DFT results

[PET-OMat-S (machine-learned potential)] Al3 Cu1 Ge2 Mg3 (P6̄2m, no. 189): lowest optical phonon at the zone centre (negative if imaginary) = 108.1 cm⁻¹
[DFT (PBEsol)] Cu2CdGeSeS3 (Cm): volume = 20 Å³ per atom
[hybrid DFT (HSE06)] Al1 Sb1 (P4₂/mnm, no. 136), (100) slab, slab thickness = 18.7 Å: electron affinity = 4.6 eV [observed: Al1 Sb1 (cubic, F-43m): electron affinity = 3.6 eV]
[DFT (r2SCAN)] Ni1 Sc2 Zn3 (R3̄m, no. 166), neutral antisite Sc on the Zn sublattice, 24-atom supercell, referenced to the pure elements: formation energy = 0.9 eV
[SOGGA] Ni1 O3 Sn1 (R3̄, no. 148), (0001) slab, slab thickness = 9.2 Å (remark: doubtful: it includes the strain energy of another functional's geometry): surface energy = 1.6 J/m²
[DFT (r2SCAN)] Cu5 Mg1 (C2/m, no. 12), (100) slab, slab thickness = 7.8 Å: surface energy = 1.8 J/m²
[DFT (r2SCAN)] Ag2 Cu1 Sn1 (P4/mmm, no. 123), substitutional Mn on the Cu site, 1 out of 8: density of states within about 0.4 eV of the Fermi level = 0.287 states/eV per atom, spin polarisation near the Fermi level = -3.53 %, net spin moment of the cell = 4.512 μB, largest spin moment on one atom = 4.117 μB
[PBEsol+DMFT] Co8 N1 (Fm3̄m, no. 225): largest lasting moment of a d shell in the paramagnet = 1.179 μB, largest instantaneous moment of a d shell = 1.741 μB, mass enhancement of the quasiparticles = 2.372
[DFT (r2SCAN)] Cs2 F6 Fe1 Rb1 (Fm3̄m, no. 225): largest spin moment on one atom = 4.174 μB
[DFT (r2SCAN)] Hf3Zr2S8Te2, Nb substituting for Zr (next to 6 S) in a sheet, 1 in 4: lattice constant a = 3.691 Å, lattice constant b = 16.09 Å, height between the outermost atoms = 4.045 Å, mean distance from the doped site to its 6 nearest neighbours = 2.506 Å, change in area per atom = -1.869 %
[DFT (r2SCAN)] Pb1 S5 Sr4 (I4/m, no. 87), (110) slab, slab thickness = 20.0 Å: ionization potential = 4.0 eV
[HSE03] Ba2AuCu (Amm2): calculated band gap = 0.0 eV
[BEEF-vdW] I1 O2 Pb1 Sb1 (Cmcm, no. 63), (100) slab, slab thickness = 8.6 Å: electron affinity = 4.6 eV
[DFT (r2SCAN)] MgLa2GeO6 (R-3), Gd substituting for La, 1 in 6: substitution energy = 0.5 eV
[HISS] Bi1 In1 S2 (C2/m, no. 12): calculated band gap = 0.0 eV
[rev-vdW-DF2] I2 Nb1 Se2 (C2/m, no. 12), isolated sheet, N = 2 layers: electron affinity = 4.3 eV
[DFT (r2SCAN)] Ge1 Na1 O5 Sb1 (C2/c, no. 15), substitutional Al on the Ge site, 1 out of 6: net spin moment of the cell = 1 μB, largest spin moment on one atom = 0.142 μB
[DFT (r2SCAN)] ordered Rb₀.₅K₁.₅NaAs (P3m1, no. 156), neutral vacancy on the Na sublattice (site 2 of 2), 32-atom supercell: mean outward shift of the defect site's first shell of neighbours = 0.155 Å, largest shift of a host atom = 0.265 Å
[hybrid DFT (HSE06)] Ag6Al (C2/m): density of states within about 0.2 eV of the Fermi level = 0.241 states/eV per atom
[DFT (PBEsol)] F6 Ir1 K1 (R3̄m, no. 166): shear modulus (Hill average) = 6.08 GPa, Young's modulus (Hill average) = 16.30 GPa, elastic constant C11 = 27.38 GPa, elastic constant C12 = 16.89 GPa, elastic constant C13 = 8.80 GPa, elastic constant C33 = 29.57 GPa
[DFT (r2SCAN)] α-Al₂O₃ (R3̄c, no. 167), substitutional Au on the Al site, 1 out of 16: substitution energy = 10.9 eV
[HSE12] C1 N2 O2 Y2 (P3̄m1, no. 164), (112̄0) slab, slab thickness = 9.2 Å: calculated smallest direct gap = 4.386 eV
[DFT (PBEsol)] Cs2SeF4Cl2 (I4/m), O substituting for Cl, 1 in 8: net spin moment of the cell = 1 μB, largest spin moment on one atom = 0.298 μB
[DFT (PBEsol)] Fe2 Mn1 Ni1 (I4/mmm, no. 139), (100) slab, slab thickness = 3.5 Å: work function = 4.3 eV
[r²SCAN+D3(BJ)-ATM] O8 Si1 Ti3 (Cm, no. 8), substitutional Hf on the Ti site (5-fold site), 1 out of 9 (remark: doubtful: it includes the strain energy of another functional's geometry): substitution energy = -0.4 eV
[BLYP] Hf1 Pt3 Si4 Y2 (P4̄m2, no. 115), substitutional Ni on the Pt site (8-fold site), 1 out of 9 (remark: doubtful: it includes the strain energy of another functional's geometry): substitution energy = 1.2 eV
[hybrid DFT (HSE06)] Ag1 K2 Li3 O8 V2 (P4̄, no. 81): volume = 13 Å³ per atom
[DFT (PBEsol)] Cs2 F5 O1 Sb1 (I4mm, no. 107), (100) slab, slab thickness = 6.3 Å: calculated band gap = 3.4 eV
[DFT (r2SCAN)] ordered InP₀.₂As₀.₈ (I4/mmm, no. 139), (100) slab, slab thickness = 7.9 Å: mean distance to the nearest neighbour = 2.689 Å, distance between the film's outermost nuclei = 6.400 Å, shortest distance between two atoms = 2.598 Å
[PET-MAD-S 1.6 (machine-learned potential)] Ag2 S2 Sr1 (P3̄m1, no. 164), (0001) slab, slab thickness = 6.9 Å: surface energy = 0.4 J/m²
[PET-OMat-S (machine-learned potential)] Mg1 S2 Se1 Zn2 (P3m1, no. 156), neutral vacancy on the Mg sublattice (next to 4 S), 48-atom supercell, referenced to the pure elements: formation energy = 4.9 eV
[hybrid DFT (HSE06)] Pb5SSe3Te (Cm): volume = 30 Å³ per atom